Simulation summary

compound & symmetry & case & functional & remark & result \\
\hline
hexagonal LaPdNi3B & P6/mmm & - & PBEsol & - & density of states within about 0.4 eV of the Fermi energy 0.453 states/eV per atom \\
rhombohedral Ta3WO6 & R3 & Hf_Ta center (site 3 of 3), 1 in 12 & r2SCAN & doubtful: the cells may differ in a second way, such as a distortion that only some of them made, so their differences needn't come from the stated change & density of states within about 0.4 eV of the Fermi energy 0.315 states/eV per atom \\
BaYB12 & P4/mmm & Ga substituting for B (site 1 of 3), 1 in 24 & r2SCAN+rVV10 & - & density of states within about 0.4 eV of the Fermi energy 0.073 states/eV per atom \\
Pt2CuAl & Pmmm & Li substituting for Cu, 1 in 8 & HISS & - & density of states within about 0.4 eV of the Fermi energy 0.184 states/eV per atom \\
orthorhombic CuPt2NiAl4 & Pmmm & - & HSE06 & - & density of states within about 0.4 eV of the Fermi energy 0.262 states/eV per atom; ω_max(Γ) of the simulation cell 361.8 cm-1; energy relative to the composition-weighted average of Pt3NiAl4 and Cu3NiAl4 in their P4/mmm forms -15.60 meV/atom \\
Au2Ga2Sn & P63/mmc & - & HSE06 & - & density of states within about 0.4 eV of the Fermi energy 0.256 states/eV per atom \\
TiAgZnIn & P4mm & - & mBEEF & - & density of states within about 0.4 eV of the Fermi energy 0.542 states/eV per atom \\
tetragonal MgAu5As & P4/mmm & v_Mg[0] center, 28-atom cell & r2SCAN & - & density of states within about 0.4 eV of the Fermi energy 0.350 states/eV per atom \\
AgCuZnGeTe4 & I-4 & Ga substituting for Zn, 1 in 5 & r2SCAN+SOC & - & density of states within about 0.4 eV of the Fermi energy 0.182 states/eV per atom \\
Ta4MoWCo10 & Fmmm & - & PBEsol & - & density of states within about 0.4 eV of the Fermi energy 1.038 states/eV per atom; energy relative to the composition-weighted average of Ta2WCo5 and Ta2MoCo5 in their Pmmm forms -0.308 meV/atom \\
triclinic Cr2TiNbN4 & P1 & S_N center (site 5 of 8), 1 in 16 & HSE06 & - & density of states within about 0.4 eV of the Fermi energy 0.234 states/eV per atom; total spin magnetic moment of the cell 0.007 Bohr magnetons; largest atomic spin magnetic moment 2.522 Bohr magnetons \\
orthorhombic PdAu2Ag5 & Pbam & Ni_Ag center (site 1 of 3), 10% Ni & LDA & - & density of states within about 0.4 eV of the Fermi energy 0.449 states/eV per atom \\
tetragonal BaZn2AlGe & I4mm & v_Ge[0] center, 25-atom cell & r2SCAN & - & density of states within about 0.4 eV of the Fermi energy 0.329 states/eV per atom \\
Ba2AgIn2 & C2/m & Tl substituting for In (3-fold site), 1 in 12 & HISS & - & density of states within about 0.4 eV of the Fermi energy 0.452 states/eV per atom \\
trigonal Co7NiCu4 & P3m1 & - & r2SCAN+SOC & - & density of states within about 0.4 eV of the Fermi energy 0.692 states/eV per atom; largest atomic spin magnetic moment 1.806 Bohr magnetons; maximum magnitude of the site-projected orbital moment 0.080 Bohr magnetons \\
hexagonal Mn3ZnC2 & P63/mmc & Cr_Mn center (3-fold site), 1 in 24 & HSE06 & - & density of states within about 0.4 eV of the Fermi energy 0.277 states/eV per atom; spin polarisation near the Fermi level 0.35 %; total spin magnetic moment of the cell 64.82 Bohr magnetons; largest atomic spin magnetic moment 3.066 Bohr magnetons \\
hexagonal Ti2Sn & P63/mmc & W_Ti center (11-fold site), 1 in 24 & MS2 & - & density of states within about 0.4 eV of the Fermi energy 0.918 states/eV per atom \\
monoclinic BaInGa2Ge & C2 & Sn_Ge center, 1 in 5 & PBEsol & - & density of states within about 0.4 eV of the Fermi energy 0.367 states/eV per atom \\
BaZn2Si2 & I4/mmm & neutral Ba vacancy, 25-atom cell & r2SCAN & - & density of states within about 0.4 eV of the Fermi energy 0.250 states/eV per atom \\
L12 FePd3 & - & Mn_Fe center, 1 in 8 & r2SCAN & - & density of states within about 0.4 eV of the Fermi energy 0.693 states/eV per atom; spin polarisation near the Fermi level -38.97 %; total spin magnetic moment of the cell 35.09 Bohr magnetons; largest atomic spin magnetic moment 4.059 Bohr magnetons \\
TaS2 & R-3m & - & optB88-vdW & - & density of states within about 0.4 eV of the Fermi energy 0.478 states/eV per atom \\
Sr3Ta4O12 & Im-3 & Zr substituting for Sr, 1 in 6 & HSE06 & - & density of states within about 0.4 eV of the Fermi energy 0.207 states/eV per atom \\
rocksalt ScS & Fm-3m & - & r2SCAN+D3(BJ)-ATM & - & density of states within about 0.4 eV of the Fermi energy 0.535 states/eV per atom \\
monoclinic RhPtAg & P2/m & - & BEEF-vdW & - & density of states within about 0.4 eV of the Fermi energy 1.326 states/eV per atom \\